Simulation summary

According to rSCAN, TaFeGa5 (space group P4/mmm, No. 123) (-2.25% biaxial strain in the (001) plane) (remark: doubtful: the k-mesh, or the interpolation on it, may be too coarse) has a density of states N(E) averaged over approximately E_F ± 0.2 eV of 0.404 states/eV per atom.
According to r2SCAN+SOC, Ta5Mn4Ni (space group P4/mmm, No. 123) has a density of states N(E) averaged over approximately E_F ± 0.2 eV of 0.591 states/eV per atom.
According to r2SCAN-L, Sr2Pt4Si3 (space group I-4m2) (-2% biaxial strain in the (100) plane) has a density of states N(E) averaged over approximately E_F ± 0.2 eV of 0.611 states/eV per atom.
According to TM, Ir4NiCu (space group P3m1, No. 156) (on the lattice of Co4NiCu) has a density of states N(E) averaged over approximately E_F ± 0.2 eV of 0.939 states/eV per atom.
At the DFT (LDA) level, MgSc2O (space group R-3m, No. 166) shows a density of states N(E) averaged over approximately E_F ± 0.2 eV of 0.571 states/eV per atom and a mean Fermi velocity ⟨v_F⟩ of 2.551 10⁵ m/s.
At the DFT-PBEsol level, Y2TaCo2 (space group Immm, No. 71) shows a density of states N(E) averaged over approximately E_F ± 0.2 eV of 0.907 states/eV per atom.
According to DFT-PBEsol, Ta2P3 (space group C2/m, No. 12) has a density of states N(E) averaged over approximately E_F ± 0.2 eV of 0.457 states/eV per atom.
At the v2-sregTM level, V5Co (space group Cmmm, No. 65) (+1.5% biaxial strain in the (001) plane) shows a density of states N(E) averaged over approximately E_F ± 0.2 eV of 0.925 states/eV per atom.
According to DFT (r2SCAN), Fe3Pd3Pt2Ni2 (space group Pm, No. 6) (+5.4% shear strain between [100] and [010]) has a density of states N(E) averaged over approximately E_F ± 0.2 eV of 0.744 states/eV per atom, an electron spin polarization in an energy window around E_F of -58.72 % and a highest spin moment of any atom of 3.242 μ_B.
According to hybrid DFT (HSE06), ordered Sn0.5Si2.5C (space group Pmm2, No. 25) (+5.4% shear strain between [010] and [100]) has a density of states N(E) averaged over approximately E_F ± 0.2 eV of 0.211 states/eV per atom.
According to SCAN+rVV10, GeSb3 (space group R-3m, No. 166) has a density of states N(E) averaged over approximately E_F ± 0.2 eV of 0.440 states/eV per atom.
At the rev-vdW-DF2 level, Ag9Li (space group Pmmm, No. 47) (on the lattice of Ag9Cu) (remark: doubtful: the k-mesh, or the interpolation on it, may be too coarse) shows a density of states N(E) averaged over approximately E_F ± 0.2 eV of 0.258 states/eV per atom.
According to DFT-PBEsol, CoNiSi2 (space group P21) (+3.6% biaxial strain in the (010) plane, other dimensions held) (remark: doubtful: the average over energy may be far from the value at the Fermi level itself, and can even change the other way) has a density of states N(E) averaged over approximately E_F ± 0.2 eV of 0.437 states/eV per atom.
According to DFT-PBEsol, Hf3FeRh2 (space group P4/mmm, No. 123) (+2.4% biaxial strain in the (001) plane, other dimensions held) has a density of states N(E) averaged over approximately E_F ± 0.2 eV of 0.838 states/eV per atom, an electron spin polarization in an energy window around E_F of 9.43 %, a highest spin moment of any atom of 0.916 μ_B and an average in-plane normal stress (+ tensile, − compressive) of 7.481 GPa.
At the DFT (LDA) level, Cr3Rh4 (space group I4/mmm, No. 139) shows a density of states N(E) averaged over approximately E_F ± 0.2 eV of 0.995 states/eV per atom.
At the hybrid DFT (HSE06) level, SrMgLi2Ga2 (space group P-3m1) shows a density of states N(E) averaged over approximately E_F ± 0.2 eV of 0.350 states/eV per atom.